First-principles data

Calculations on K₂CuMn₂(SH)S₃ (space group Cm, No. 8) with r²SCAN yield a site magnetic moment (max.) of 3.95 μB, a saturation magnetization of 0.00 T and a magnetic energy difference ΔE = E_other − EFM (lowest-energy other order) of -252 meV per magnetic atom.